An O atom (bonded to 2 In and 2 Zn at 2.04 to 2.28 Å) in amorphous In-Ga-Zn oxide (In:Ga:Zn = 4:1:1) (defect-free, quenched sample 1) was studied in HSE06 on r2SCAN geometries (remark: such values missed their lab check; a learned potential made the glass), where its quadrupole coupling C_Q of ¹⁷O equals 1.90 MHz.
Within r²SCAN, an O atom (bonded to 1 Ga and 2 Zn at 1.83 to 1.95 Å) in amorphous mixed oxide of indium, gallium and zinc in the atomic proportions 1:1:2 (melt-quench model no. 4, without defects) (remark: such values missed their lab check; a learned potential made the glass) is found to have a quadrupole coupling C_Q of ¹⁷O of 4.98 MHz and a field-gradient asymmetry η of 0.32.
Within LAK on r2SCAN geometries, an O atom (bonded to 3 Ga; 3.13 Å from the defect) at an O vacancy (charge +2; the missing O was bonded to 3 Ga; nearest metals Ga at 2.0 Å, Ga at 2.1 Å, Ga at 2.2 Å, Ga at 2.9 Å and Ga at 3.5 Å) in amorphous mixed oxide of indium, gallium and zinc in the atomic proportions 1:4:1 (remark: such values missed their lab check; a learned potential made the glass; includes a lasting rearrangement of the glass) is found to have a quadrupole coupling C_Q of ¹⁷O of 3.26 MHz.
Within LAK on r2SCAN geometries, an O atom (bonded to 1 In and 2 Ga; 3.91 Å from the defect) at interstitial H (charge +1; as a hydroxyl; nearest metals Ga at 2.5 Å, In at 2.7 Å, Zn at 3.0 Å, In at 3.2 Å and Ga at 3.6 Å) in amorphous InGaZnO₄ quenched at 270 K/ps (remark: such values missed their lab check; a learned potential made the glass) is found to have a quadrupole coupling C_Q of ¹⁷O of 4.50 MHz.
An O atom (bonded to 4 In at 2.12 to 2.45 Å) in amorphous mixed oxide of indium, gallium and zinc in the atomic proportions 2:3:1 (melt-quench model no. 2, without defects) was studied in r²SCAN (remark: such values missed their lab check; a learned potential made the glass), where its quadrupole coupling C_Q of ¹⁷O equals 2.92 MHz and its field-gradient asymmetry η equals 0.75.
Within r2SCAN with semicore states, an O atom (bonded to 2 In and 1 Zn at 1.89 to 2.12 Å) in amorphous mixed oxide of indium, gallium and zinc in the atomic proportions 2:1:2 (melt-quench model no. 1, without defects) (remark: such values missed their lab check; a learned potential made the glass) is found to have a quadrupole coupling C_Q of ¹⁷O of 5.67 MHz.
Within LAK on r2SCAN geometries, an O atom (bonded to 2 In and 1 Zn; to 2 In, 1 Ga and 1 Zn without the defect; 3.64 Å from the defect) at interstitial H (charge +1; as a hydroxyl; nearest metals In at 2.5 Å, In at 2.7 Å, Zn at 2.8 Å, In at 2.9 Å and In at 3.0 Å) in amorphous mixed oxide of indium, gallium and zinc in the atomic proportions 5:1:3 (remark: such values missed their lab check; a learned potential made the glass) is found to have a quadrupole coupling C_Q of ¹⁷O of 2.81 MHz.
An O atom (bonded to 4 In at 2.18 to 2.35 Å) in In₂O₃ in the amorphous state (melt-quench model no. 2, without defects) was studied in HSE06 on r2SCAN geometries (remark: such values missed their lab check; a learned potential made the glass; the sign means little, as η is near 1), where its quadrupole coupling C_Q of ¹⁷O equals 2.91 MHz.
An O atom (bonded to 2 In and 1 Ga at 1.94 to 2.13 Å) in amorphous In-Ga oxide (In:Ga = 1:2) (defect-free, quenched sample 1) was studied in r2SCAN with semicore states (remark: such values missed their lab check; a learned potential made the glass), where its quadrupole coupling C_Q of ¹⁷O equals 5.14 MHz.
Within r²SCAN, an O atom (bonded to 1 In and 3 Zn; 3.20 Å from the defect) at interstitial H (charge -1; as a hydroxyl; nearest metals Zn at 2.3 Å, Zn at 2.3 Å, Zn at 2.6 Å, Zn at 2.7 Å and Zn at 2.9 Å) in amorphous InZnO_x (In/Zn = 1/5) (remark: such values missed their lab check; a learned potential made the glass; it may ionize in a larger cell; metals trap two of the electrons, and in HSE06 such forms are almost never as stable as charge +1) is found to have a quadrupole coupling C_Q of ¹⁷O of -2.91 MHz and a field-gradient asymmetry η of 0.67.
Within HSE06 on r2SCAN geometries, an O atom (bonded to 1 In and 3 Zn; 3.69 Å from the defect) at interstitial H (charge -1; as H on metal; nearest metals Zn at 1.7 Å, In at 1.8 Å, Zn at 2.5 Å, In at 2.8 Å and Zn at 3.3 Å) in amorphous In-Zn oxide (In:Zn = 1:1) (remark: such values missed their lab check; a learned potential made the glass; usually not the lowest form at this charge) is found to have a quadrupole coupling C_Q of ¹⁷O of 2.13 MHz.
Within r²SCAN, an O atom (bonded to 2 Ga and 1 Zn; to 1 Ga and 2 Zn without the defect; 3.46 Å from the defect) at an O vacancy (charge +2; the missing O was bonded to 1 Ga and 3 Zn; nearest metals Ga at 2.5 Å, Zn at 2.6 Å, Zn at 2.7 Å, Zn at 2.8 Å and Ga at 3.6 Å) in amorphous GaZnO_x (Ga/Zn = 1/1) (remark: such values missed their lab check; a learned potential made the glass; includes a lasting rearrangement of the glass) is found to have a quadrupole coupling C_Q of ¹⁷O of -4.78 MHz and a field-gradient asymmetry η of 0.51.
An O atom (bonded to 2 In, 1 Ga and 1 Zn; 3.94 Å from the defect) at interstitial H (charge +1; as a hydroxyl; nearest metals Zn at 2.4 Å, In at 2.5 Å, In at 2.8 Å, Ga at 2.9 Å and Zn at 2.9 Å) in amorphous In-Ga-Zn oxide (In:Ga:Zn = 1:3:2) was studied in r²SCAN (remark: such values missed their lab check; a learned potential made the glass), where its quadrupole coupling C_Q of ¹⁷O equals -3.26 MHz and its field-gradient asymmetry η equals 0.88.
An O atom (bonded to 2 In and 2 Zn at 1.98 to 2.34 Å) in amorphous InZnO_x (In/Zn = 5/1) (melt-quench model no. 1, without defects) was studied in LAK on r2SCAN geometries (remark: such values missed their lab check; a learned potential made the glass), where its quadrupole coupling C_Q of ¹⁷O equals 2.66 MHz.
An O atom (bonded to 3 In and 1 Ga; 2.96 Å from the defect) at interstitial H (charge -1; as a hydroxyl; nearest metals In at 2.6 Å, Ga at 2.6 Å, Ga at 2.8 Å, In at 2.8 Å and In at 3.1 Å) in amorphous mixed oxide of indium, gallium and zinc in the atomic proportions 10:1:1 was studied in LAK on r2SCAN geometries (remark: such values missed their lab check; a learned potential made the glass; it may ionize in a larger cell; metals trap two of the electrons, and in HSE06 such forms are almost never as stable as charge +1; includes a lasting rearrangement of the glass; the sign means little, as η is near 1), where its quadrupole coupling C_Q of ¹⁷O equals -1.47 MHz.
An O atom (bonded to 2 In and 2 Zn; 3.02 Å from the defect) at interstitial H (charge -1; as a hydroxyl; nearest metals Zn at 2.4 Å, Zn at 2.5 Å, In at 2.6 Å, In at 2.6 Å and In at 2.8 Å) in amorphous InZnO_x (In/Zn = 1/2) was studied in r²SCAN (remark: such values missed their lab check; a learned potential made the glass; it may ionize in a larger cell; metals trap two of the electrons, and in HSE06 such forms are almost never as stable as charge +1; includes a lasting rearrangement of the glass), where its quadrupole coupling C_Q of ¹⁷O equals 6.51 MHz and its field-gradient asymmetry η equals 0.13.
An O atom (bonded to 2 In and 1 Ga at 1.82 to 2.23 Å) in amorphous mixed oxide of indium, gallium and zinc in the atomic proportions 3:1:1 (melt-quench model no. 4, without defects) was studied in LAK on r2SCAN geometries (remark: such values missed their lab check; a learned potential made the glass; the sign means little, as η is near 1), where its quadrupole coupling C_Q of ¹⁷O equals 2.88 MHz.
An O atom (bonded to 2 In and 1 Ga; 2.80 Å from the defect) at an O vacancy (charge +2; the missing O was bonded to 2 In and 1 Ga; nearest metals In at 2.2 Å, In at 2.2 Å, Ga at 2.3 Å, Ga at 3.5 Å and Ga at 3.5 Å) in amorphous InGaO_x (In/Ga = 1/1) was studied in HSE06 on r2SCAN geometries (remark: such values missed their lab check; a learned potential made the glass), where its quadrupole coupling C_Q of ¹⁷O equals 6.18 MHz.
Within LAK on r2SCAN geometries, an O atom (bonded to 1 Ga and 3 Zn; 3.24 Å from the defect) at interstitial H (charge -1; as a hydroxyl; nearest metals Zn at 2.4 Å, Zn at 2.4 Å, In at 2.6 Å, Zn at 2.7 Å and Zn at 2.7 Å) in amorphous mixed oxide of indium, gallium and zinc in the atomic proportions 1:3:6 (remark: such values missed their lab check; a learned potential made the glass; metals trap two of the electrons, and in HSE06 such forms are almost never as stable as charge +1) is found to have a quadrupole coupling C_Q of ¹⁷O of 2.19 MHz.
Within r²SCAN, an O atom (bonded to 1 In and 2 Ga; 2.30 Å from the defect) at an O vacancy holding two H (charge +2; as one H on metal and a hydroxyl; the missing O was bonded to 3 Ga; nearest metals Ga at 2.0 Å, Ga at 2.2 Å, Ga at 2.6 Å, Ga at 3.2 Å and Ga at 3.4 Å) in amorphous In-Ga oxide (In:Ga = 1:5) (remark: such values missed their lab check; a learned potential made the glass) is found to have a quadrupole coupling C_Q of ¹⁷O of 6.14 MHz and a field-gradient asymmetry η of 0.59.
Within r²SCAN, an O atom (bonded to 1 In and 3 Zn at 1.98 to 2.15 Å) in amorphous mixed oxide of indium, gallium and zinc in the atomic proportions 5:1:6 (melt-quench model no. 2, without defects) (remark: such values missed their lab check; a learned potential made the glass) is found to have a quadrupole coupling C_Q of ¹⁷O of 1.04 MHz and a field-gradient asymmetry η of 0.61.
Within r²SCAN, an O atom (bonded to 2 In and 1 Ga; to 3 In and 1 Ga without the defect; 3.12 Å from the defect) at an O vacancy (charge 0; the missing O was bonded to 2 In, 1 Ga and 1 Zn; nearest metals In at 1.5 Å, In at 1.7 Å, Ga at 2.3 Å, Zn at 2.9 Å and Ga at 3.4 Å) in amorphous In-Ga-Zn oxide (In:Ga:Zn = 3:1:2) (remark: such values missed their lab check; a learned potential made the glass; includes a lasting rearrangement of the glass) is found to have a quadrupole coupling C_Q of ¹⁷O of -3.83 MHz and a field-gradient asymmetry η of 0.16.
Within HSE06 on r2SCAN geometries, an O atom (bonded to 2 In, 1 Ga and 1 Zn; 3.91 Å from the defect) at an O vacancy holding one H (charge -1; as H on metal; the missing O was bonded to 1 In, 1 Ga and 2 Zn; nearest metals In at 1.9 Å, Ga at 1.9 Å, Zn at 2.4 Å, Zn at 2.4 Å and Zn at 3.4 Å) in amorphous mixed oxide of indium, gallium and zinc in the atomic proportions 2:1:3 (remark: such values missed their lab check; a learned potential made the glass; it may ionize in a larger cell; metals trap two of the electrons, and in HSE06 such forms are almost never as stable as charge +1) is found to have a quadrupole coupling C_Q of ¹⁷O of 1.56 MHz.
An O atom (of a hydroxyl; neighbours Ga at 1.89 Å (which has 4 O), Ga at 2.19 Å (5 O); H at 0.999 Å; 1.0 Å from the defect) at an O vacancy holding two H (charge +2; as one H on metal and a hydroxyl; the missing O was bonded to 1 In, 2 Ga and 1 Zn; nearest metals Ga at 1.7 Å, Ga at 2.2 Å, In at 2.4 Å, Zn at 2.5 Å and Zn at 3.6 Å) in amorphous mixed oxide of indium, gallium and zinc in the atomic proportions 1:2:1 was studied in HSE06 on r2SCAN geometries (remark: such values missed their lab check; a learned potential made the glass), where its quadrupole coupling C_Q of ¹⁷O equals 5.43 MHz and its field-gradient asymmetry η equals 0.52.